formula; symmetry; system; method; electron affinity [eV]; experiment
LuHOSe(100) surface; P21/m; 10.1-Å-thick slab; r²SCAN; 2.69; -
Fr2SnI4(100) surface; I4/mmm; 9.2-Å-thick slab; r²SCAN; 3.36; -
SrHI; -; sheet; HISS; 2.14; -
In3AlAs4; P3m1; (11-20) surface, 4.2 Å film; HISS; 3.38; -
RbCdGeAs2(110) surface; P-1; 12.5-Å-thick slab; MGGAC; 2.26; -
K2CdSiTe4(100) surface; I-42m; 12.7-Å-thick slab; LDA; 4.15; -
In3AsS3(010) surface; Cm; 10.1-Å-thick slab; r²SCAN; 4.42; -
K2NaSbO4(100) surface; I-4; 15.3-Å-thick slab; HSE; 3.00; -
Gd2SCl4(001) surface; C2/c; 10.3-Å-thick slab; r²SCAN; 5.01; -
AgCl(11-20) surface; R3m; 4.2-Å-thick slab; HSE; 3.39; AgCl (Fm-3m): electron affinity 3 eV
ScSeCl; -; 2D sheet; GGA-PBEsol; 4.70; -
CaSn2Te3; -; (001)-cut slab, approx. thickness: 13 Å, orientation: {110} (parent cubic basis); HISS; 4.57; -
CrBr2(001) surface; P42/mnm; 7.5-Å-thick slab; HISS; 4.15; -
ordered ZrS1.5Se0.5; C2/m; 2D sheet, 2-layer-thick film; rVV10; 5.44; -
CaHOF(100) surface; Pmn21; 7.0-Å-thick slab; r²SCAN; 1.30; -
Pb2CdSeTe2; P3m1; (11-20) surface, 4.4 Å film; WC; 3.87; -
BaBi2O4; C2/m; 2D sheet, 2-layer-thick film; rVV10; 2.43; -
CsClF6(11-20) surface; R-3; 3.9-Å-thick slab; HSEsol; 4.61; -
SrCuMnTe3(010) surface; P21/m; 4.1-Å-thick slab; GGA-PBEsol; 4.82; -
Sr2Cu2HfSe5; C2/m; (010) surface, 8.0 Å film; HISS+SOC; 2.88; -
PbCl2-type EuCl2(010) surface; -; 8.8-Å-thick slab; r²SCAN; 2.28; -
ZrS2Br2; -; neutral zirconium vacancy in a sheet, 30 atoms per supercell; HSE; 6.26; -
FrRb4H5(100) surface; Immm; 6.4-Å-thick slab; HISS; 0.88; -
LaVO4(001) surface; I41/a; 5.9-Å-thick slab; r2SCAN+SOC; 3.31; -
HCdOF; -; (010)-cut slab, about 11 Å thick, orientation given in the ordered crystal's axes, with bromine in place of the outermost fluorine; PBEsol+D3(BJ); 5.13; -
K2SbBr5(100) surface; C2; 11.8-Å-thick slab; HSE; 3.52; -
K6O2Se(11-20) surface; P-31m; 3.4-Å-thick slab; HSE; 1.27; -
ordered In0.6Al0.4P(010) surface; Cm; 8.1-Å-thick slab; HSEsol; 3.89; -
Pb2HgO2Cl2(110) surface; C2/m; 7.3-Å-thick slab; HSE03; 3.48; -
In4AlN3P2(11-20) surface; R3m; 7.3-Å-thick slab; r²SCAN; 4.36; -
GaAlAsSb; Pmc21; (010) surface, 14.4 Å film; GGA-PBEsol; 4.33; -
InGa4P2As3; I-4m2; (100) surface, 8.0 Å film; HISS; 3.81; -